| compound | space group | system | method | remark | result |
|---|---|---|---|---|---|
| Ca3AlN3 | P4/mmm | - | hybrid DFT (HSE06) | - | volume 16.3 Å³/atom |
| SrPbBrCl3 | Pmm2 | - | DFT (PBEsol) | - | volume 28.8 Å³/atom |
| BCl | P42/nmc | at 0.5 GPa | DFT (LDA) | - | lowest optical phonon at the zone centre (negative if imaginary) -35.73 cm⁻¹ |
| Cd2Hg3S2Te3 | R3m | - | PBE0 | - | computed band gap 0.39 eV |
| Mg2CdZn2Se5 | R3m | (0001) plane strained biaxially by +1.5%, remaining dimensions unchanged | DFT (PBEsol) | doubtful | static dielectric constant 9.8 |
| Ca4N2BrI | R-3m | - | hybrid DFT (HSE06) | - | computed smallest direct gap 3.506 eV |
| Sn2MoS3Te3 | P3m1 | - | optB86b-vdW | - | formation energy -0.26 eV/atom |
| Ga4SbP3 | P-43m | - | DFT (PBEsol) | - | formation energy -0.27 eV/atom |